First-principles data

[r2SCAN+rVV10 with HSE06 band edges] GaS/SnSe vdW heterojunction: conduction band offset (GaS relative to SnSe) = -0.335 eV